First-principles data

monoclinic Cs2Gd4Cu4S9 (space group C2/m), Gd-155 Mossbauer data by r2SCAN → average Mössbauer isomer shift (IS) referenced to a source in a matrix of SmPd3 0.55 mm/s
orthorhombic Gd3BS6 (space group Cmc2_1), Gd-155 Mossbauer data by r2SCAN → average Mössbauer isomer shift (IS) referenced to a source in a matrix of SmPd3 0.54 mm/s
monoclinic Rb2Gd4Cu4S9 (space group C2/m), Gd-155 Mossbauer data by r2SCAN → average Mössbauer isomer shift (IS) referenced to a source in a matrix of SmPd3 0.54 mm/s
orthorhombic Gd2W3O12 (space group Pba2), Gd-155 Mossbauer data by r2SCAN → average Mössbauer isomer shift (IS) referenced to a source in a matrix of SmPd3 0.57 mm/s
Gd3Ni5Al19 (space group Cmcm), 155Gd Mössbauer spectrum by r2SCAN → average Mössbauer isomer shift (IS) referenced to a source in a matrix of SmPd3 0.51 mm/s
monoclinic Gd2Cl3 (space group C2/m), Gd-155 Mossbauer data by r2SCAN+rVV10 → average Mössbauer isomer shift (IS) referenced to a source in a matrix of SmPd3 0.51 mm/s
orthorhombic Gd5Bi3 (space group Pnma), Gd-155 Mossbauer data by r2SCAN+rVV10 → average Mössbauer isomer shift (IS) referenced to a source in a matrix of SmPd3 0.46 mm/s
monoclinic Gd4B3C4 (space group P2/m), Gd-155 Mossbauer data by r2SCAN → average Mössbauer isomer shift (IS) referenced to a source in a matrix of SmPd3 0.45 mm/s